Formula & Space group & Theory & Bulk modulus B [GPa] \\
\hline
As$_4$SiSnZn$_2$ & I$\bar{4}$ & r2SCAN+rVV10 & 71 \\
Ni$_6$ScZr & P$\bar{6}$m2 & r²SCAN & 172 \\
BaBr$_4$Ca$_7$N$_4$ & R3m & r²SCAN & 56 \\
IMo$_3$Te$_3$ & R$\bar{3}$ & r²SCAN & 37 \\
TaNi2Pd & P4/nmm & r²SCAN & 238 \\
Hf3InB5 & P-6m2 & GGA-PBEsol & 192 \\
AlCu$_3$In$_2$Te$_6$ & I$\bar{4}$2d & r2SCAN+rVV10 & 54 \\
As$_5$GdS$_{36}$Sb$_{18}$ & P1 & r2SCAN+rVV10 & 28 \\
Bi$_3$O$_6$Y & I$\bar{4}$2m & r²SCAN & 63 \\
La3MgAlO7 & P63 & r2SCAN+U & 111 \\
FeMnO$_{24}$P$_6$Sb$_2$V & R3 & r2SCAN+U & 73 \\
ZrMoN2 & Pnma & r²SCAN & 300 \\